A Ti-on-Hf substitution paired with a Sr-on-Hf substitution in monoclinic HfO2 (space group P2_1/c, monoclinic) (charge -1, spin 1/2, about C1 symmetry, nucleus: O with 1 O at 2.12 Å and 3 Hf at 2.13 to 2.20 Å, with the most spin) was studied in HSE06 (remark: this charge is never the stable one), where its ¹⁷O HFC principal value A_ii (lowest in magnitude) equals 22.9 MHz, its ¹⁷O principal hyperfine coupling constant (middle by magnitude) equals 24.0 MHz, its ¹⁷O HFC principal value A_ii (greatest in magnitude) equals -264 MHz and its core contribution to the ¹⁷O Fermi contact term equals 82.2 MHz.